Calculations on GaIn₂PAs₂ (space group P3m1) with RPBE yield an atomic volume of 28.0 Å³ per atom. Calculations on Li2H6SeSO10 (space group P1) (-0.8% biaxial strain in the (010) plane) with MACE-MPA-0 (machine-learned potential) yield a total energy per atom referenced to zero strain of 0.225 meV atom⁻¹ and a mean biaxial stress (tension positive) of -0.417 GPa. Calculations on ordered WSe₀.₇₅Te₁.₂₅ (space group P3m1) with HSE06@PBE yield a calculated lowest direct band-gap energy E_dir of 1.335 eV. With PBEsol, we obtain for GeSi₂O₆ (space group C2) (uniaxial strain ∥ [001]: +1.6%, transverse dimensions constant) (remark: doubtful) a harmonic average of the effective mass of holes over crystal directions of 3.584 mₑ. With PBEsol, we obtain for B₆N₅As (space group Cm) a speed of sound (shear waves, polycrystal) of 7.979 km/s and a θD from elastic constants of 1363 K. With PBE, we obtain for W₂N (ditungsten nitride) (space group I4₁/amd) a DOS within ~0.2 eV of EF of 0.584 states/eV per atom. Calculations on CuAu-ordered GaAlAs2 (space group P-4m2) (+1% uniaxial strain along [001]) with PET-OMat-S (machine-learned potential) (remark: without LO-TO splitting) yield a highest phonon wavenumber at q = 0 (without LO–TO splitting) of 358 cm-1. With PBEsol, we obtain for K₂TeI₆ (potassium hexaiodotellurate(IV)) (space group Fm-3m) a formation energy per atom of -0.95 eV atom⁻¹.